Simulation summary

With DFT-PBEsol, we obtain for trigonal Hf2ZrC2N in P3m1 a bulk modulus of 255 GPa.